Compound & Space group & Functional & Net moment [μB/atom] \\
\hline
La3AlO & Cmcm & r2SCAN+rVV10 & 0.00 \\
Ba5TaN4F2 & Amm2 & r2SCAN & 0.00 \\